Crystal; Symmetry; Theory; Remark; Highest Γ-point phonon frequency [cm⁻¹]
Bi2Sb2S3Se3; Pmc21; SevenNet-0+D3(BJ) (machine-learned potential); without LO-TO splitting; 253
Sn2GeSiO8; Imm2; rigid-ion Morse (force field); without LO-TO splitting; 972
FrAsH; C2/m; PET-MAD-S 1.6 (machine-learned potential); "doubtful: it relaxed to a cell whose proportions differ from the given one's by over 8%; without LO-TO splitting"; 2031
CoCuSnBi; P3m1; GGA-PBEsol; without LO-TO splitting; 231
K2MnHgCl6; P-1; PET-OMat-S (machine-learned potential); "not the ground state; without LO-TO splitting"; 236
SrSbAsO6; P312; GGA-PBEsol; without LO-TO splitting; 680
AuSnSb2; Cmmm; GGA-PBEsol; without LO-TO splitting; 141
RbCaF3; P4/mbm; PET-MAD-S 1.6 (machine-learned potential); without LO-TO splitting; 447
Ti3MoC4; R-3m; MACE-MPA-0 (machine-learned potential); without LO-TO splitting; 702
CrPO5; P4/n; rVV10; without LO-TO splitting; 1074
MnFeAs; F-43m; r²SCAN; "doubtful; without LO-TO splitting"; 265
W2MoGe3Si3; I4mm; PET-OMAD-S (machine-learned potential); without LO-TO splitting; 387